Computed values

When ZnScAlO4 [Imma] (at a temperature of 600 K) is calculated with r2SCAN, the cubic-to-harmonic force ratio in percent at classical thermal displacements is 20, the percent 4-phonon contribution to τ⁻¹ of heat-carrying phonons is 8 and the percentage contribution of tunneling to thermal conductivity is 11.
We ran r2SCAN on B-type scandia [C2/m] (at a temperature of 600 K) and found that its cubic-to-harmonic force ratio in percent at classical thermal displacements is 19, its percent 4-phonon contribution to τ⁻¹ of heat-carrying phonons is 17 and its percentage contribution of tunneling to thermal conductivity is 33.
We ran r2SCAN on lithium zinc silicate [Pmn21] (at a temperature of 300 K) and found that its cubic-to-harmonic force ratio in percent at classical thermal displacements is 16, its percent 4-phonon contribution to τ⁻¹ of heat-carrying phonons is 4 and its percentage contribution of tunneling to thermal conductivity is 2.
We ran r2SCAN on parawollastonite (calcium metasilicate) (at a temperature of 600 K) and found that its cubic-to-harmonic force ratio in percent at classical thermal displacements is 20, its percent 4-phonon contribution to τ⁻¹ of heat-carrying phonons is 14 and its percentage contribution of tunneling to thermal conductivity is 36.
When BaFe2(PO4)2 [P1] (at a temperature of 600 K) is calculated with r2SCAN+U, the cubic-to-harmonic force ratio in percent at classical thermal displacements is 20, the percent 4-phonon contribution to τ⁻¹ of heat-carrying phonons is 15 and the percentage contribution of tunneling to thermal conductivity is 26.
We ran r2SCAN+U on NiCoGeO4 [Imma] (at a temperature of 300 K) and found that its cubic-to-harmonic force ratio in percent at classical thermal displacements is 16, its percent 4-phonon contribution to τ⁻¹ of heat-carrying phonons is 3 and its percentage contribution of tunneling to thermal conductivity is 2.
When LiSi2B [P42/nmc] (at a temperature of 300 K) is calculated with r2SCAN, the cubic-to-harmonic force ratio in percent at classical thermal displacements is 16, the percent 4-phonon contribution to τ⁻¹ of heat-carrying phonons is 5 and the percentage contribution of tunneling to thermal conductivity is 4.
We ran r2SCAN on Al5C3N [P63/mmc] (at a temperature of 600 K) and found that its cubic-to-harmonic force ratio in percent at classical thermal displacements is 17, its percent 4-phonon contribution to τ⁻¹ of heat-carrying phonons is 8 and its percentage contribution of tunneling to thermal conductivity is 11.
We ran r2SCAN on LaY3O6 [Ia-3] (at a temperature of 600 K) and found that its cubic-to-harmonic force ratio in percent at classical thermal displacements is 20, its percent 4-phonon contribution to τ⁻¹ of heat-carrying phonons is 5 and its percentage contribution of tunneling to thermal conductivity is 21.
We ran r2SCAN on sodium peroxide [P-62m] (at a temperature of 300 K) and found that its cubic-to-harmonic force ratio in percent at classical thermal displacements is 29, its percent 4-phonon contribution to τ⁻¹ of heat-carrying phonons is 14 and its percentage contribution of tunneling to thermal conductivity is 12.
We ran r2SCAN+U on BiCrSbO6 [P42nm] (at a temperature of 300 K) and found that its cubic-to-harmonic force ratio in percent at classical thermal displacements is 14, its percent 4-phonon contribution to τ⁻¹ of heat-carrying phonons is 3 and its percentage contribution of tunneling to thermal conductivity is 3.
We ran r2SCAN on half-Heusler TiNiGe [F-43m] (at a temperature of 600 K) and found that its cubic-to-harmonic force ratio in percent at classical thermal displacements is 18, its percent 4-phonon contribution to τ⁻¹ of heat-carrying phonons is 9 and its percentage contribution of tunneling to thermal conductivity is 1.
When La2NI3 [C2/m] (at a temperature of 300 K) is calculated with r2SCAN+rVV10, the cubic-to-harmonic force ratio in percent at classical thermal displacements is 17, the percent 4-phonon contribution to τ⁻¹ of heat-carrying phonons is 6 and the percentage contribution of tunneling to thermal conductivity is 8.
We ran r2SCAN+rVV10 on V4S9Br4 [P4/nmm] (at a temperature of 300 K) and found that its cubic-to-harmonic force ratio in percent at classical thermal displacements is 17, its percent 4-phonon contribution to τ⁻¹ of heat-carrying phonons is 6 and its percentage contribution of tunneling to thermal conductivity is 9.
When LaHfTaO6 [P-31c] (at 300 K) is calculated with r2SCAN, the cubic-to-harmonic force ratio in percent at classical thermal displacements is 14, the percent 4-phonon contribution to τ⁻¹ of heat-carrying phonons is 5 and the percentage contribution of tunneling to thermal conductivity is 9.
When TiCu2 [Cmcm] (at a temperature of 300 K) is calculated with r2SCAN, the cubic-to-harmonic force ratio in percent at classical thermal displacements is 15, the percent 4-phonon contribution to τ⁻¹ of heat-carrying phonons is 11 and the percentage contribution of tunneling to thermal conductivity is 3.
When phenakite-type lithium selenate (at a temperature of 600 K) is calculated with r2SCAN, the cubic-to-harmonic force ratio in percent at classical thermal displacements is 25, the percent 4-phonon contribution to τ⁻¹ of heat-carrying phonons is 28 and the percentage contribution of tunneling to thermal conductivity is 35.
We ran r2SCAN on SnGe7 [P-43m] (at a temperature of 300 K) and found that its cubic-to-harmonic force ratio in percent at classical thermal displacements is 15, its percent 4-phonon contribution to τ⁻¹ of heat-carrying phonons is 8 and its percentage contribution of tunneling to thermal conductivity is 0.00.
We ran r2SCAN on double perovskite NaLa2IrO6 (at a temperature of 600 K) and found that its cubic-to-harmonic force ratio in percent at classical thermal displacements is 24, its percent 4-phonon contribution to τ⁻¹ of heat-carrying phonons is 9 and its percentage contribution of tunneling to thermal conductivity is 25.
We ran r2SCAN on Pd5Al3 [Pbam] (at a temperature of 300 K) and found that its cubic-to-harmonic force ratio in percent at classical thermal displacements is 19, its percent 4-phonon contribution to τ⁻¹ of heat-carrying phonons is 11 and its percentage contribution of tunneling to thermal conductivity is 9.
When Ba2Co(SeO3)2Cl2 [Pnnm] (at a temperature of 300 K) is calculated with r2SCAN+U, the cubic-to-harmonic force ratio in percent at classical thermal displacements is 17, the percent 4-phonon contribution to τ⁻¹ of heat-carrying phonons is 15 and the percentage contribution of tunneling to thermal conductivity is 22.
We ran r2SCAN on barium orthotellurate [R-3] (at a temperature of 600 K) and found that its cubic-to-harmonic force ratio in percent at classical thermal displacements is 21, its percent 4-phonon contribution to τ⁻¹ of heat-carrying phonons is 10 and its percentage contribution of tunneling to thermal conductivity is 23.
When terbium(III) oxide [Ia-3] (at a temperature of 300 K) is calculated with r2SCAN, the cubic-to-harmonic force ratio in percent at classical thermal displacements is 15, the percent 4-phonon contribution to τ⁻¹ of heat-carrying phonons is 2 and the percentage contribution of tunneling to thermal conductivity is 6.
When RbSmSe2 [R-3m] (at a temperature of 300 K) is calculated with r2SCAN+rVV10, the cubic-to-harmonic force ratio in percent at classical thermal displacements is 21, the percent 4-phonon contribution to τ⁻¹ of heat-carrying phonons is 10 and the percentage contribution of tunneling to thermal conductivity is 2.